Relaxed structures from a DFT study of the reaction O-H* + SnH4 → O-SnH3* + H2 (first ligand exchange) on hydroxylated rutile SnO2(110), with 4.7 terminal OH and 4.7 bridging OH per nm²

They can include metastable forms and reference structures, such as a clean host or a free molecule. Learned potentials proposed many of the starting structures, and made any amorphous part.

A slab (H28O108Sn49), relaxed in r2SCAN+rVV10 with the first 90 atoms held:
185
Lattice="11.7086 0 0 4.0184 10.9974 0 0 0 32.5" pbc="T T F"
H 0.828 0.143 6.004
H 3.453 1.976 6.006
H 6.062 3.806 6
H 8.692 5.643 6.003
H 11.317 7.475 6.007
H 13.927 9.304 6.001
O 2.922 1.295 6.444
O 5.537 3.125 6.444
O 8.164 4.962 6.444
O 10.786 6.794 6.445
O 13.402 8.622 6.445
O 4.319 10.459 6.444
H 6.565 1.755 6.693
H 9.187 3.588 6.692
H 11.807 5.422 6.694
H 2.718 7.256 6.695
H 5.341 9.089 6.694
H 7.963 10.921 6.693
O 7.095 1.01 7.107
O 9.716 2.843 7.107
O 12.337 4.676 7.109
O 3.249 6.51 7.108
O 5.871 8.343 7.108
O 8.492 10.176 7.108
O 9.669 0.12 8.24
O 12.29 1.953 8.241
O 3.202 3.786 8.242
O 5.824 5.619 8.24
O 8.445 7.452 8.241
O 11.066 9.284 8.242
Sn 2.659 1.777 8.392
Sn 5.279 3.61 8.392
Sn 7.901 5.443 8.391
Sn 10.522 7.275 8.392
Sn 13.143 9.109 8.392
Sn 4.056 10.942 8.392
Sn 8.5 1.793 8.464
Sn 11.122 3.626 8.466
Sn 2.034 5.459 8.466
Sn 4.655 7.292 8.465
Sn 7.277 9.125 8.466
Sn 9.898 10.958 8.466
O 4.719 1.633 8.638
O 7.339 3.466 8.635
O 9.961 5.299 8.638
O 12.582 7.132 8.639
O 3.494 8.965 8.635
O 6.116 10.798 8.637
O 7.262 0.776 9.745
O 9.883 2.609 9.745
O 12.504 4.442 9.746
O 3.417 6.274 9.745
O 6.038 8.107 9.745
O 8.659 9.94 9.746
O 11.658 0.071 10.449
O 2.571 1.904 10.45
O 5.192 3.738 10.449
O 7.813 5.571 10.449
O 10.434 7.403 10.45
O 13.055 9.236 10.45
Sn 1.314 0.911 11.747
O 5.114 1.058 11.712
Sn 3.936 2.744 11.747
O 7.735 2.891 11.712
Sn 6.556 4.577 11.747
O 10.356 4.724 11.713
Sn 9.178 6.41 11.747
O 12.977 6.557 11.713
Sn 11.799 8.243 11.747
O 3.89 8.39 11.713
Sn 14.42 10.076 11.748
O 6.511 10.223 11.714
Sn 7.173 0.905 11.802
Sn 9.794 2.737 11.802
Sn 12.415 4.57 11.802
Sn 3.328 6.403 11.802
Sn 5.949 8.236 11.802
Sn 8.57 10.069 11.803
O 9.226 0.759 11.857
O 11.847 2.592 11.857
O 2.76 4.425 11.858
O 5.381 6.258 11.858
O 8.002 8.091 11.858
O 10.623 9.924 11.857
O 2.657 1.782 13.054
O 5.278 3.615 13.054
O 7.899 5.448 13.054
O 10.52 7.281 13.055
O 13.141 9.114 13.055
O 4.054 10.947 13.054
O 7.122 0.976 13.848
O 9.744 2.81 13.847
O 12.365 4.643 13.848
O 3.278 6.475 13.848
O 5.899 8.308 13.848
O 8.52 10.141 13.848
O 9.641 0.165 15.044
O 12.263 1.998 15.044
O 3.175 3.83 15.044
O 5.796 5.664 15.045
O 8.418 7.496 15.045
O 11.039 9.33 15.044
Sn 11.695 0.02 15.1
Sn 2.607 1.853 15.101
Sn 5.228 3.686 15.1
Sn 7.849 5.519 15.1
Sn 10.471 7.352 15.1
Sn 13.092 9.185 15.1
Sn 5.844 0.013 15.156
O 4.666 1.699 15.191
Sn 8.465 1.846 15.153
O 7.287 3.532 15.191
Sn 11.087 3.679 15.155
O 9.908 5.365 15.191
Sn 13.708 5.512 15.154
O 12.53 7.198 15.191
Sn 4.621 7.345 15.155
O 3.442 9.031 15.189
Sn 7.242 9.178 15.155
O 6.063 10.864 15.191
O 9.832 2.683 16.45
O 7.21 0.852 16.452
O 12.453 4.517 16.453
O 3.366 6.346 16.451
O 5.987 8.184 16.453
O 8.607 10.014 16.454
O 11.608 0.147 17.156
O 2.518 1.979 17.158
O 5.138 3.812 17.156
O 7.761 5.646 17.158
O 10.382 7.48 17.156
O 13.003 9.312 17.156
O 5.061 1.12 18.262
O 7.684 2.954 18.263
O 10.305 4.786 18.26
O 12.928 6.619 18.268
O 3.835 8.451 18.253
O 6.463 10.286 18.274
Sn 1.28 0.961 18.439
Sn 3.902 2.793 18.438
Sn 6.522 4.626 18.435
Sn 9.146 6.461 18.434
Sn 11.767 8.292 18.436
Sn 14.387 10.126 18.435
Sn 7.122 0.977 18.509
Sn 9.744 2.809 18.505
Sn 12.365 4.643 18.511
Sn 3.279 6.474 18.508
Sn 5.895 8.311 18.51
Sn 8.522 10.14 18.512
O 9.199 0.803 18.661
O 11.82 2.634 18.662
O 2.734 4.467 18.666
O 5.357 6.3 18.661
O 7.972 8.131 18.67
O 10.599 9.965 18.657
O 2.686 1.743 19.797
O 5.31 3.575 19.794
O 7.941 5.396 19.795
O 10.553 7.24 19.792
O 13.172 9.077 19.794
O 4.081 10.908 19.792
H 3.214 0.999 20.215
H 5.842 2.827 20.205
H 8.479 4.639 20.192
H 11.083 6.493 20.206
H 13.702 8.333 20.208
H 4.611 10.155 20.203
O 6.857 1.461 20.456
O 9.482 3.305 20.452
O 12.096 5.126 20.458
O 3.033 6.972 20.455
O 5.588 8.787 20.455
O 8.286 10.637 20.459
H 6.316 0.784 20.889
H 8.959 2.629 20.906
H 11.559 4.449 20.895
H 2.534 6.285 20.919
H 5.023 8.11 20.858
H 7.831 9.932 20.94
H 8.266 7.81 21.744
H 5.926 6.246 21.975
Sn 7.421 6.664 22.683
H 8.385 5.263 22.859
H 7.13 7.332 24.232

A slab (H28O108Sn49), relaxed in r2SCAN+rVV10 with the first 90 atoms held:
185
Lattice="11.7086 0 0 4.0184 10.9974 0 0 0 32.5" pbc="T T F"
H 0.828 0.143 6.004
H 3.453 1.976 6.006
H 6.062 3.806 6
H 8.692 5.643 6.003
H 11.317 7.475 6.007
H 13.927 9.304 6.001
O 2.922 1.295 6.444
O 5.537 3.125 6.444
O 8.164 4.962 6.444
O 10.786 6.794 6.445
O 13.402 8.622 6.445
O 4.319 10.459 6.444
H 6.565 1.755 6.693
H 9.187 3.588 6.692
H 11.807 5.422 6.694
H 2.718 7.256 6.695
H 5.341 9.089 6.694
H 7.963 10.921 6.693
O 7.095 1.01 7.107
O 9.716 2.843 7.107
O 12.337 4.676 7.109
O 3.249 6.51 7.108
O 5.871 8.343 7.108
O 8.492 10.176 7.108
O 9.669 0.12 8.24
O 12.29 1.953 8.241
O 3.202 3.786 8.242
O 5.824 5.619 8.24
O 8.445 7.452 8.241
O 11.066 9.284 8.242
Sn 2.659 1.777 8.392
Sn 5.279 3.61 8.392
Sn 7.901 5.443 8.391
Sn 10.522 7.275 8.392
Sn 13.143 9.109 8.392
Sn 4.056 10.942 8.392
Sn 8.5 1.793 8.464
Sn 11.122 3.626 8.466
Sn 2.034 5.459 8.466
Sn 4.655 7.292 8.465
Sn 7.277 9.125 8.466
Sn 9.898 10.958 8.466
O 4.719 1.633 8.638
O 7.339 3.466 8.635
O 9.961 5.299 8.638
O 12.582 7.132 8.639
O 3.494 8.965 8.635
O 6.116 10.798 8.637
O 7.262 0.776 9.745
O 9.883 2.609 9.745
O 12.504 4.442 9.746
O 3.417 6.274 9.745
O 6.038 8.107 9.745
O 8.659 9.94 9.746
O 11.658 0.071 10.449
O 2.571 1.904 10.45
O 5.192 3.738 10.449
O 7.813 5.571 10.449
O 10.434 7.403 10.45
O 13.055 9.236 10.45
Sn 1.314 0.911 11.747
O 5.114 1.058 11.712
Sn 3.936 2.744 11.747
O 7.735 2.891 11.712
Sn 6.556 4.577 11.747
O 10.356 4.724 11.713
Sn 9.178 6.41 11.747
O 12.977 6.557 11.713
Sn 11.799 8.243 11.747
O 3.89 8.39 11.713
Sn 14.42 10.076 11.748
O 6.511 10.223 11.714
Sn 7.173 0.905 11.802
Sn 9.794 2.737 11.802
Sn 12.415 4.57 11.802
Sn 3.328 6.403 11.802
Sn 5.949 8.236 11.802
Sn 8.57 10.069 11.803
O 9.226 0.759 11.857
O 11.847 2.592 11.857
O 2.76 4.425 11.858
O 5.381 6.258 11.858
O 8.002 8.091 11.858
O 10.623 9.924 11.857
O 2.657 1.782 13.054
O 5.278 3.615 13.054
O 7.899 5.448 13.054
O 10.52 7.281 13.055
O 13.141 9.114 13.055
O 4.054 10.947 13.054
O 7.123 0.976 13.848
O 9.744 2.809 13.848
O 12.364 4.642 13.848
O 3.278 6.475 13.848
O 5.898 8.308 13.848
O 8.52 10.141 13.848
O 9.642 0.165 15.045
O 12.263 1.998 15.044
O 3.175 3.831 15.045
O 5.796 5.664 15.045
O 8.417 7.497 15.044
O 11.038 9.329 15.045
Sn 11.695 0.02 15.1
Sn 2.607 1.853 15.1
Sn 5.228 3.686 15.1
Sn 7.849 5.519 15.101
Sn 10.47 7.351 15.101
Sn 13.091 9.184 15.099
Sn 5.844 0.014 15.156
O 4.666 1.699 15.19
Sn 8.466 1.846 15.154
O 7.287 3.532 15.19
Sn 11.087 3.679 15.155
O 9.908 5.365 15.19
Sn 13.708 5.512 15.154
O 12.529 7.198 15.19
Sn 4.621 7.345 15.155
O 3.442 9.031 15.19
Sn 7.242 9.178 15.154
O 6.063 10.863 15.191
O 7.21 0.852 16.452
O 9.831 2.684 16.452
O 12.452 4.518 16.453
O 3.364 6.35 16.451
O 5.986 8.185 16.453
O 8.605 10.016 16.453
O 11.61 0.145 17.156
O 2.519 1.977 17.157
O 5.141 3.812 17.155
O 7.762 5.646 17.157
O 10.382 7.476 17.157
O 13.003 9.308 17.155
O 5.062 1.12 18.261
O 7.684 2.954 18.266
O 10.305 4.786 18.267
O 12.927 6.619 18.268
O 3.838 8.452 18.261
O 6.461 10.285 18.284
Sn 1.281 0.961 18.439
Sn 3.903 2.794 18.434
Sn 6.524 4.626 18.436
Sn 9.145 6.459 18.438
Sn 11.766 8.291 18.437
Sn 14.385 10.125 18.431
Sn 7.122 0.977 18.51
Sn 9.744 2.809 18.51
Sn 12.366 4.642 18.51
Sn 3.278 6.475 18.507
Sn 5.899 8.307 18.511
Sn 8.522 10.141 18.511
O 9.199 0.801 18.659
O 11.821 2.634 18.661
O 2.734 4.467 18.659
O 5.355 6.298 18.656
O 7.976 8.133 18.667
O 10.599 9.965 18.656
O 2.686 1.75 19.794
O 5.308 3.576 19.793
O 7.929 5.408 19.795
O 10.551 7.241 19.796
O 13.171 9.076 19.793
O 4.076 10.909 19.791
H 3.211 1.01 20.219
H 5.838 2.829 20.206
H 8.458 4.663 20.21
H 11.082 6.495 20.209
H 13.702 8.334 20.209
H 4.6 10.161 20.203
O 6.855 1.454 20.457
O 9.487 3.288 20.46
O 12.105 5.125 20.458
O 3.033 6.963 20.457
O 5.613 8.759 20.464
O 8.294 10.634 20.46
H 6.308 0.779 20.885
H 8.964 2.604 20.903
H 11.578 4.443 20.899
H 2.516 6.281 20.91
H 5.043 8.083 20.862
H 7.807 9.946 20.934
H 1.778 0.48 22.259
H 3.897 9.506 22.826
Sn 5.323 10.272 23.371
H 6.576 9.128 23.538
H 1.003 0.004 24.886

A slab (H28O108Sn49), relaxed in r2SCAN+rVV10 with the first 90 atoms held:
185
Lattice="11.7086 0 0 4.0184 10.9974 0 0 0 32.5" pbc="T T F"
H 0.828 0.143 6.004
H 3.453 1.976 6.006
H 6.062 3.806 6
H 8.692 5.643 6.003
H 11.317 7.475 6.007
H 13.927 9.304 6.001
O 2.922 1.295 6.444
O 5.537 3.125 6.444
O 8.164 4.962 6.444
O 10.786 6.794 6.445
O 13.402 8.622 6.445
O 4.319 10.459 6.444
H 6.565 1.755 6.693
H 9.187 3.588 6.692
H 11.807 5.422 6.694
H 2.718 7.256 6.695
H 5.341 9.089 6.694
H 7.963 10.921 6.693
O 7.095 1.01 7.107
O 9.716 2.843 7.107
O 12.337 4.676 7.109
O 3.249 6.51 7.108
O 5.871 8.343 7.108
O 8.492 10.176 7.108
O 9.669 0.12 8.24
O 12.29 1.953 8.241
O 3.202 3.786 8.242
O 5.824 5.619 8.24
O 8.445 7.452 8.241
O 11.066 9.284 8.242
Sn 2.659 1.777 8.392
Sn 5.279 3.61 8.392
Sn 7.901 5.443 8.391
Sn 10.522 7.275 8.392
Sn 13.143 9.109 8.392
Sn 4.056 10.942 8.392
Sn 8.5 1.793 8.464
Sn 11.122 3.626 8.466
Sn 2.034 5.459 8.466
Sn 4.655 7.292 8.465
Sn 7.277 9.125 8.466
Sn 9.898 10.958 8.466
O 4.719 1.633 8.638
O 7.339 3.466 8.635
O 9.961 5.299 8.638
O 12.582 7.132 8.639
O 3.494 8.965 8.635
O 6.116 10.798 8.637
O 7.262 0.776 9.745
O 9.883 2.609 9.745
O 12.504 4.442 9.746
O 3.417 6.274 9.745
O 6.038 8.107 9.745
O 8.659 9.94 9.746
O 11.658 0.071 10.449
O 2.571 1.904 10.45
O 5.192 3.738 10.449
O 7.813 5.571 10.449
O 10.434 7.403 10.45
O 13.055 9.236 10.45
Sn 1.314 0.911 11.747
O 5.114 1.058 11.712
Sn 3.936 2.744 11.747
O 7.735 2.891 11.712
Sn 6.556 4.577 11.747
O 10.356 4.724 11.713
Sn 9.178 6.41 11.747
O 12.977 6.557 11.713
Sn 11.799 8.243 11.747
O 3.89 8.39 11.713
Sn 14.42 10.076 11.748
O 6.511 10.223 11.714
Sn 7.173 0.905 11.802
Sn 9.794 2.737 11.802
Sn 12.415 4.57 11.802
Sn 3.328 6.403 11.802
Sn 5.949 8.236 11.802
Sn 8.57 10.069 11.803
O 9.226 0.759 11.857
O 11.847 2.592 11.857
O 2.76 4.425 11.858
O 5.381 6.258 11.858
O 8.002 8.091 11.858
O 10.623 9.924 11.857
O 2.657 1.782 13.054
O 5.278 3.615 13.054
O 7.899 5.448 13.054
O 10.52 7.281 13.055
O 13.141 9.114 13.055
O 4.054 10.947 13.054
O 7.118 0.979 13.849
O 9.742 2.814 13.848
O 12.361 4.646 13.85
O 3.271 6.465 13.843
O 5.901 8.305 13.837
O 8.532 10.144 13.845
O 9.639 0.167 15.036
O 12.264 2.003 15.032
O 5.795 5.664 15.041
O 8.421 7.498 15.038
Sn 11.695 0.022 15.099
Sn 2.601 1.847 15.114
Sn 5.226 3.684 15.1
O 3.17 3.825 15.056
Sn 7.85 5.519 15.1
Sn 4.615 7.341 15.13
Sn 10.473 7.351 15.103
Sn 7.25 9.181 15.128
Sn 13.097 9.188 15.11
O 11.041 9.33 15.058
Sn 5.847 0.015 15.162
O 4.662 1.697 15.2
Sn 8.467 1.847 15.154
O 7.285 3.534 15.194
Sn 11.087 3.679 15.159
O 9.908 5.367 15.195
Sn 13.703 5.507 15.156
O 12.532 7.2 15.202
O 3.446 9.026 15.172
O 6.068 10.858 15.177
O 3.37 6.344 16.443
O 5.997 8.177 16.414
O 7.208 0.855 16.451
O 9.83 2.689 16.452
O 12.449 4.526 16.462
O 8.599 10.007 16.456
O 11.621 0.142 17.132
O 2.497 1.944 17.182
O 5.13 3.818 17.157
O 7.757 5.662 17.157
O 10.378 7.482 17.165
O 13.036 9.314 17.172
O 7.68 2.959 18.25
O 3.854 8.437 18.237
O 5.058 1.116 18.26
O 10.303 4.791 18.273
O 12.941 6.624 18.299
O 6.47 10.253 18.331
Sn 3.89 2.784 18.429
Sn 6.525 4.622 18.433
Sn 9.145 6.457 18.447
Sn 5.899 8.297 18.432
Sn 11.778 8.302 18.431
Sn 1.243 0.934 18.502
Sn 7.122 0.982 18.507
Sn 9.742 2.81 18.512
Sn 12.364 4.644 18.524
Sn 3.285 6.471 18.493
Sn 8.529 10.137 18.515
Sn 14.42 10.153 18.473
O 9.184 0.813 18.646
O 10.602 9.966 18.648
O 11.814 2.65 18.67
O 2.738 4.473 18.668
O 5.372 6.311 18.664
O 7.951 8.124 18.716
O 2.692 1.75 19.812
O 5.298 3.58 19.786
O 7.925 5.405 19.797
O 10.553 7.254 19.795
O 13.164 9.086 19.803
O 4.103 10.856 19.77
H 3.217 1.025 20.248
H 5.831 2.836 20.201
H 8.455 4.649 20.204
H 11.078 6.509 20.216
H 13.688 8.361 20.235
H 4.908 9.574 20.39
O 6.854 1.473 20.452
O 9.433 3.295 20.458
O 12.108 5.134 20.469
O 3.152 7.006 20.46
O 5.414 8.693 20.511
O 8.348 10.639 20.471
H 4.722 8.035 20.764
H 6.313 0.795 20.883
H 8.877 2.614 20.868
H 11.617 4.436 20.926
H 2.737 6.317 20.994
H 8.009 9.915 21.009
H 9.698 0.622 21.746
H 12.128 2.115 21.709
Sn 11.179 0.954 22.523
H 4.372 10.505 22.752
H 10.818 1.586 24.081

A slab (H28O108Sn49), relaxed in r2SCAN+rVV10 with the first 90 atoms held:
185
Lattice="11.7086 0 0 4.0184 10.9974 0 0 0 32.5" pbc="T T F"
H 0.828 0.143 6.003
H 3.453 1.976 6.006
H 6.062 3.806 6
H 8.692 5.643 6.003
H 11.317 7.475 6.007
H 13.927 9.304 6.001
O 2.922 1.295 6.444
O 5.537 3.125 6.444
O 8.164 4.962 6.444
O 10.786 6.794 6.445
O 13.402 8.622 6.445
O 4.319 10.459 6.444
H 6.565 1.755 6.693
H 9.187 3.588 6.692
H 11.807 5.422 6.694
H 2.718 7.256 6.695
H 5.341 9.089 6.694
H 7.963 10.921 6.693
O 7.095 1.01 7.107
O 9.716 2.843 7.107
O 12.337 4.676 7.109
O 3.249 6.51 7.108
O 5.871 8.343 7.108
O 8.492 10.176 7.108
O 9.669 0.12 8.24
O 12.29 1.953 8.241
O 3.202 3.786 8.242
O 5.824 5.618 8.24
O 8.445 7.452 8.241
O 11.066 9.284 8.242
Sn 2.659 1.777 8.392
Sn 5.279 3.61 8.392
Sn 7.901 5.443 8.391
Sn 10.522 7.275 8.392
Sn 13.143 9.109 8.392
Sn 4.056 10.942 8.392
Sn 8.5 1.793 8.464
Sn 11.122 3.626 8.466
Sn 2.034 5.459 8.466
Sn 4.655 7.292 8.465
Sn 7.277 9.125 8.466
Sn 9.898 10.958 8.466
O 4.719 1.633 8.638
O 7.339 3.466 8.635
O 9.961 5.299 8.638
O 12.582 7.132 8.638
O 3.494 8.965 8.635
O 6.116 10.798 8.637
O 7.262 0.776 9.745
O 9.883 2.609 9.745
O 12.504 4.442 9.746
O 3.417 6.274 9.746
O 6.038 8.107 9.745
O 8.659 9.94 9.746
O 11.658 0.071 10.449
O 5.192 3.738 10.449
O 7.813 5.57 10.449
O 2.571 1.904 10.45
O 10.434 7.403 10.45
O 13.056 9.236 10.45
Sn 1.314 0.911 11.747
O 5.114 1.058 11.712
Sn 3.936 2.744 11.747
O 7.735 2.891 11.712
Sn 6.556 4.577 11.747
O 10.356 4.724 11.713
Sn 9.178 6.41 11.747
O 12.977 6.557 11.713
Sn 11.799 8.243 11.747
O 3.89 8.39 11.713
Sn 14.42 10.076 11.748
O 6.511 10.223 11.714
Sn 7.173 0.904 11.802
Sn 9.794 2.737 11.802
Sn 12.415 4.57 11.802
Sn 3.328 6.403 11.802
Sn 5.949 8.236 11.802
Sn 8.57 10.069 11.802
O 9.226 0.759 11.857
O 11.847 2.592 11.857
O 2.76 4.425 11.858
O 5.381 6.258 11.858
O 8.002 8.091 11.858
O 10.623 9.924 11.857
O 2.657 1.782 13.054
O 5.278 3.615 13.054
O 7.899 5.448 13.054
O 10.52 7.28 13.054
O 13.141 9.114 13.054
O 4.054 10.947 13.054
O 7.123 0.976 13.848
O 9.744 2.809 13.848
O 12.365 4.642 13.848
O 3.277 6.475 13.848
O 5.899 8.308 13.847
O 8.52 10.141 13.847
O 9.642 0.165 15.044
O 12.263 1.997 15.044
O 3.175 3.831 15.043
O 5.797 5.664 15.043
O 8.418 7.497 15.043
O 11.039 9.329 15.043
Sn 11.695 0.02 15.1
Sn 2.607 1.853 15.1
Sn 5.228 3.686 15.1
Sn 7.85 5.519 15.1
Sn 10.471 7.351 15.101
Sn 13.091 9.184 15.101
Sn 5.845 0.013 15.154
O 4.666 1.699 15.19
Sn 8.466 1.846 15.155
O 7.287 3.532 15.189
Sn 11.087 3.679 15.155
O 9.909 5.365 15.191
Sn 13.708 5.511 15.156
O 12.529 7.197 15.19
Sn 4.62 7.344 15.153
O 3.442 9.031 15.19
Sn 7.242 9.178 15.154
O 6.064 10.863 15.19
O 5.987 8.181 16.449
O 7.212 0.847 16.451
O 9.833 2.684 16.453
O 12.452 4.515 16.454
O 3.365 6.349 16.451
O 8.609 10.015 16.452
O 11.607 0.148 17.158
O 2.519 1.981 17.156
O 5.14 3.813 17.155
O 7.763 5.645 17.155
O 10.382 7.478 17.159
O 13.002 9.311 17.157
O 5.065 1.12 18.266
O 7.68 2.952 18.252
O 10.308 4.787 18.273
O 12.926 6.618 18.263
O 3.839 8.452 18.262
O 6.46 10.285 18.26
Sn 1.283 0.961 18.435
Sn 3.904 2.793 18.436
Sn 6.524 4.627 18.434
Sn 9.144 6.459 18.439
Sn 11.766 8.291 18.439
Sn 14.386 10.124 18.435
Sn 7.124 0.975 18.508
Sn 9.74 2.812 18.51
Sn 12.367 4.641 18.512
Sn 3.277 6.475 18.509
Sn 5.899 8.307 18.505
Sn 8.52 10.141 18.511
O 9.202 0.801 18.661
O 11.817 2.632 18.671
O 2.736 4.466 18.658
O 5.354 6.301 18.659
O 7.975 8.133 18.662
O 10.597 9.966 18.666
O 2.691 1.74 19.792
O 5.309 3.577 19.793
O 7.927 5.408 19.792
O 10.55 7.241 19.797
O 13.174 9.074 19.795
O 4.096 10.894 19.795
H 3.221 0.991 20.204
H 5.84 2.833 20.207
H 8.457 4.654 20.201
H 11.078 6.497 20.215
H 13.707 8.327 20.206
H 4.634 10.137 20.192
O 6.876 1.473 20.455
O 9.432 3.292 20.454
O 12.13 5.136 20.46
O 3.016 6.963 20.456
O 5.636 8.801 20.451
O 8.25 10.625 20.458
H 6.375 0.787 20.919
H 8.87 2.614 20.861
H 11.672 4.432 20.94
H 2.479 6.287 20.894
H 5.106 8.127 20.902
H 7.713 9.948 20.895
H 12.113 2.322 21.755
H 9.779 0.761 21.995
Sn 11.274 1.18 22.703
H 4.543 10.773 22.873
H 10.987 1.847 24.253

A slab (H26O108Sn49), relaxed in r2SCAN+rVV10 with the first 90 atoms held:
183
Lattice="11.7086 0 0 4.0184 10.9974 0 0 0 32.5" pbc="T T F"
H 0.828 0.143 6.004
H 3.453 1.976 6.006
H 6.062 3.806 6
H 8.692 5.643 6.003
H 11.317 7.475 6.007
H 13.927 9.304 6.001
O 2.922 1.295 6.444
O 5.537 3.125 6.444
O 8.164 4.962 6.444
O 10.786 6.794 6.445
O 13.402 8.622 6.445
O 4.319 10.459 6.444
H 6.565 1.755 6.693
H 9.187 3.588 6.692
H 11.807 5.422 6.694
H 2.718 7.256 6.695
H 5.341 9.089 6.694
H 7.963 10.921 6.693
O 7.095 1.01 7.107
O 9.716 2.843 7.107
O 12.337 4.676 7.109
O 3.249 6.51 7.108
O 5.871 8.343 7.108
O 8.492 10.176 7.108
O 9.669 0.12 8.24
O 12.29 1.953 8.241
O 3.202 3.786 8.242
O 5.824 5.619 8.24
O 8.445 7.452 8.241
O 11.066 9.284 8.242
Sn 2.659 1.777 8.392
Sn 5.279 3.61 8.392
Sn 7.901 5.443 8.391
Sn 10.522 7.275 8.392
Sn 13.143 9.109 8.392
Sn 4.056 10.942 8.392
Sn 8.5 1.793 8.464
Sn 11.122 3.626 8.466
Sn 2.034 5.459 8.466
Sn 4.655 7.292 8.465
Sn 7.277 9.125 8.466
Sn 9.898 10.958 8.466
O 4.719 1.633 8.638
O 7.339 3.466 8.635
O 9.961 5.299 8.638
O 12.582 7.132 8.639
O 3.494 8.965 8.635
O 6.116 10.798 8.637
O 7.262 0.776 9.745
O 9.883 2.609 9.745
O 12.504 4.442 9.746
O 3.417 6.274 9.745
O 6.038 8.107 9.745
O 8.659 9.94 9.746
O 11.658 0.071 10.449
O 2.571 1.904 10.45
O 5.192 3.738 10.449
O 7.813 5.571 10.449
O 10.434 7.403 10.45
O 13.055 9.236 10.45
Sn 1.314 0.911 11.747
O 5.114 1.058 11.712
Sn 3.936 2.744 11.747
O 7.735 2.891 11.712
Sn 6.556 4.577 11.747
O 10.356 4.724 11.713
Sn 9.178 6.41 11.747
O 12.977 6.557 11.713
Sn 11.799 8.243 11.747
O 3.89 8.39 11.713
Sn 14.42 10.076 11.748
O 6.511 10.223 11.714
Sn 7.173 0.905 11.802
Sn 9.794 2.737 11.802
Sn 12.415 4.57 11.802
Sn 3.328 6.403 11.802
Sn 5.949 8.236 11.802
Sn 8.57 10.069 11.803
O 9.226 0.759 11.857
O 11.847 2.592 11.857
O 2.76 4.425 11.858
O 5.381 6.258 11.858
O 8.002 8.091 11.858
O 10.623 9.924 11.857
O 2.657 1.782 13.054
O 5.278 3.615 13.054
O 7.899 5.448 13.054
O 10.52 7.281 13.055
O 13.141 9.114 13.055
O 4.054 10.947 13.054
O 7.121 0.972 13.848
O 9.744 2.808 13.847
O 12.365 4.64 13.848
O 3.279 6.474 13.846
O 5.903 8.307 13.849
O 8.521 10.139 13.851
O 9.642 0.165 15.048
O 12.263 1.997 15.047
O 3.175 3.829 15.047
O 5.796 5.663 15.049
O 8.418 7.496 15.049
Sn 11.695 0.019 15.1
Sn 2.609 1.85 15.097
Sn 5.228 3.684 15.1
Sn 7.85 5.517 15.1
Sn 10.471 7.35 15.1
Sn 13.093 9.184 15.1
O 11.039 9.329 15.05
Sn 5.843 0.01 15.161
O 4.667 1.698 15.189
Sn 8.464 1.846 15.151
O 7.286 3.531 15.186
Sn 11.086 3.678 15.154
O 9.909 5.363 15.188
Sn 13.709 5.511 15.153
O 12.53 7.197 15.188
Sn 4.623 7.347 15.153
O 3.444 9.031 15.185
Sn 7.245 9.178 15.161
O 6.063 10.862 15.189
O 9.825 2.688 16.449
O 3.364 6.355 16.448
O 7.206 0.859 16.453
O 12.452 4.517 16.451
O 5.983 8.189 16.456
O 8.601 10.024 16.465
O 11.618 0.138 17.159
O 2.529 1.963 17.15
O 5.144 3.8 17.159
O 7.763 5.634 17.156
O 10.385 7.47 17.155
O 13.016 9.305 17.154
O 5.06 1.117 18.305
O 7.68 2.95 18.274
O 10.307 4.788 18.273
O 12.924 6.618 18.27
O 3.841 8.453 18.266
O 6.469 10.286 18.309
Sn 1.287 0.963 18.435
Sn 3.896 2.788 18.433
Sn 6.52 4.623 18.437
Sn 9.144 6.457 18.433
Sn 11.769 8.291 18.429
Sn 14.391 10.126 18.437
Sn 7.128 0.97 18.509
Sn 9.74 2.812 18.506
Sn 12.37 4.636 18.508
Sn 3.277 6.479 18.503
Sn 5.902 8.304 18.514
Sn 8.523 10.143 18.536
O 11.807 2.631 18.647
O 2.74 4.478 18.645
O 10.612 9.965 18.63
O 9.206 0.801 18.656
O 5.352 6.294 18.655
O 7.973 8.122 18.654
O 2.639 1.809 19.759
O 5.302 3.569 19.804
O 7.926 5.406 19.796
O 10.549 7.245 19.794
O 13.174 9.075 19.794
O 4.094 10.906 19.806
H 5.837 2.823 20.207
H 8.456 4.66 20.207
H 11.078 6.503 20.207
H 13.704 8.33 20.206
H 4.62 10.148 20.204
O 6.885 1.439 20.464
O 9.481 3.281 20.461
O 12.121 5.105 20.461
O 3.021 6.95 20.459
O 5.613 8.745 20.467
O 8.408 10.433 20.523
H 6.373 0.74 20.898
H 8.936 2.603 20.886
H 11.58 4.429 20.894
H 2.48 6.272 20.889
H 5.045 8.069 20.865
H 7.961 9.671 20.916
Sn 2.87 1.479 21.752
H 4.499 1.781 22.121
H 6.19 10.977 22.125
H 1.886 2.771 22.321
